Crystal & Space group & Case & Method & Remark & Ionisation energy [eV] \\
\hline
(11$\bar{2}$0) Br$_6$Hg$_2$KNa surface & R$\bar{3}$, rhombohedral & slab thickness = 10.7 Å & HSE12+SOC & - & 7.76 \\
(001) Ba$_2$HfO$_4$ surface & I4/mmm, tetragonal & slab thickness = 6.7 Å & revTPSS & - & 3.66 \\
(100) Li$_2$MnO$_6$Te surface & C2, monoclinic & slab thickness = 9.5 Å & HSE06 hybrid DFT & - & 8.04 \\
(100) F$_3$InMn surface & Ama2, orthorhombic & slab thickness = 6.1 Å & DFT (PBEsol) & not the ground state & 4.86 \\
(100) AgS$_2$Sb surface & P4mm, tetragonal & slab thickness = 11.0 Å & r2SCAN meta-GGA & - & 4.92 \\
(11$\bar{2}$0) AlPSZn surface & R3m, rhombohedral & slab thickness = 9.6 Å & r2SCAN meta-GGA & - & 6.05 \\
(11$\bar{2}$0) AgCaF$_3$ surface & R3c, rhombohedral & slab thickness = 11.9 Å & r2SCAN meta-GGA & - & 6.01 \\
Mo$_3$S$_5$Te & Cm, monoclinic & isolated sheet, 1 monolayer & HSE06+D3 & doubtful & 5.64 \\
(010) BaN$_3$W surface & C2/m, monoclinic & slab thickness = 7.7 Å & r2SCAN meta-GGA & - & 2.92 \\
(100) CdS$_3$Zn$_2$ surface & Imm2, orthorhombic & slab thickness = 5.8 Å & r²SCAN+D4 & - & 6.16 \\
(110) F$_6$Fr$_3$Ir surface & Fm$\bar{3}$m, cubic & slab thickness = 10.2 Å & r2SCAN meta-GGA & - & 3.71 \\
Se$_4$TiZr & C2/m, monoclinic & isolated sheet, 1 monolayer & r²SCAN+D3(BJ) & - & 5.62 \\